Computed values

Formula, Symmetry, Case, Method, Remark, Result
tetragonal TiSrO₃, I4/mcm, "rhodium substituting for titanium, μ_tot(q = +2) = 3 μB, μ_tot(q = +1) = 2 μB", r2SCAN, depends on the cell's size; may include a distortion of the host itself; such values missed their lab check, "effective vibrational quantum ħΩ at charge +2 along the generalized coordinate Q between charge states +2 and +1 34 meV; Franck–Condon energy E_FC in final charge state +1, from the ground-state geometry of initial charge state +2 0.68 eV; S (q = +1, from the q = +2 geometry) 13; effective vibrational quantum ħΩ at charge +1 along the generalized coordinate Q between charge states +2 and +1 38 meV"
monoclinic ZrO2, P21/c, "interstitial O, net spin 1 μB at charge +1 and 0 μB at charge 0", r2SCAN, one charge is never the lowest (negative U); one vibration describes it poorly; such values missed their lab check, "effective vibrational quantum ħΩ at charge +1 along the generalized coordinate Q between charge states +1 and 0 24 meV; S (q = 0, from the q = +1 geometry) 45; effective vibrational quantum ħΩ at charge 0 along the generalized coordinate Q between charge states +1 and 0 32 meV; photoluminescence linewidth at 0 K for recombination of a conduction-band electron with the defect in charge state +1 0.41 eV"
ordered Hf₀.₅Zr₀.₅O₂, Pc, "pair made of a zirconium monovacancy and an oxygen monovacancy, O site, 2 Hf + 1 Zr neighbours at a mean 2.11 Å, net moment 1 μB at charge +1 and 0 μB at charge 0, metastable form at charge 0", r2SCAN, such values missed their lab check, "effective vibrational quantum ħΩ at charge +1 along the generalized coordinate Q between charge states +1 and 0 34 meV; Franck–Condon energy E_FC in final charge state 0, from the ground-state geometry of initial charge state +1 1.46 eV; S (q = 0, from the q = +1 geometry) 35; effective vibrational quantum ħΩ at charge 0 along the generalized coordinate Q between charge states +1 and 0 37 meV; photoluminescence linewidth at 0 K for recombination of a conduction-band electron with the defect in charge state +1 0.59 eV"
wurtzite GaN, -, "pair made of oxygen substituting for nitrogen and lithium substituting for gallium, μ_tot(q = +1) = 2 μB, μ_tot(q = 0) = 1 μB", DD-r2SCAN, such values missed their lab check, "effective vibrational quantum ħΩ at charge +1 along the generalized coordinate Q between charge states +1 and 0 35 meV; Franck–Condon energy E_FC in final charge state 0, from the ground-state geometry of initial charge state +1 0.73 eV; S (q = 0, from the q = +1 geometry) 15; effective vibrational quantum ħΩ at charge 0 along the generalized coordinate Q between charge states +1 and 0 44 meV"